monoclinic Cs₃K₂NpO₆ (space group #12) by r²SCAN => volume 21.0 Å³ per atom